DFT results

rVV10 run on carbon ditelluride (space group P4_2/mnm) finished: formation enthalpy = 1.10 eV atom⁻¹
HSE06 run on uranium copper phosphide UCuP2 (space group I4/mmm), +1.5% biaxial strain in the (001) plane (remark: doubtful) finished: energy difference ΔE with respect to the unstrained lattice = 4.693 meV per atom, avg. in-plane stress (+ = tension) = 2.752 GPa
PET-OMat-S (machine-learned potential) run on RhNiAl intermetallic (space group P3m1) finished: lowest q = 0 optical phonon frequency ν_opt (minus sign if imaginary) = 68.85 1/cm
SevenNet-l3i5+D3(BJ) (machine-learned potential) run on NaBaHfNbO6 (space group F-43m) finished: aggregate compressional wave velocity VP = 6.865 km/s, polycrystalline shear wave velocity = 3.881 km/s, Debye temperature from elastic constants = 537.0 K
PBEsol run on Cd3Hg4S3Se4 (space group R3m), on the lattice of Cd3Pb4S3Se4 (remark: doubtful) finished: DOS within ~0.4 eV of EF = 0.420 states/eV per atom
vdW-DF run on Na2GeSSe2 (space group Cmc2_1) (remark: doubtful: it includes the strain energy of another functional's geometry) finished: formation enthalpy = -0.88 eV atom⁻¹
LAK run on rubidium silver nickel fluoride Rb2AgNiF6 (space group Fm-3m) (remark: doubtful: it includes the strain energy of another functional's geometry) finished: formation enthalpy = -2.56 eV atom⁻¹
HSE06 run on Hg2SeTe (space group P3m1), on the lattice of Cd2SeTe finished: calculated energy band gap = 0.00 eV